Computed values

When the Mn-In-Sn compound MnInSn (Pmmm) is calculated with r²SCAN, the theoretical band gap is 0.00 eV.

When unstrained SnS (orthorhombic, Pnma) is measured, the band gap is 1.08 eV. We ran HSE on α-SnS (uniaxial [001] strain of -1%) and found that its theoretical band gap is 1.37 eV.